Calculated properties

Within PBEsol+D3, a monoclinic Ag2In2S5Zn(0 1 0) slab (Cm, no. 8) (film thickness 4.0 Å) is found to have an electron affinity of 3.96 eV.

an orthorhombic CSi2Sn(1 0 0) slab (Fmm2, no. 42) (film thickness 16.5 Å) was studied in r²SCAN+SOC, where its electron affinity equals 4.09 eV.